With hybrid DFT (HSE06), we obtain for BiTeI (P3m1) (remark: the highest polar mode's) a TO phonon at Γ of 153 cm⁻¹.

With r2SCANh, we obtain for rock-salt LiH a TO phonon at Γ of 607 cm⁻¹. Measurements on it find a zone-centre TO phonon of 584 cm⁻¹ (table mostly at 300 K).

Calculations on 1T-PtS₂ with DFT (r2SCAN) (remark: the highest polar mode's) yield a TO phonon at Γ of 327 cm⁻¹.

With B3LYP, we obtain for zircon-type TbPO₄ (remark: the highest polar mode's) a TO phonon at Γ of 1043 cm⁻¹.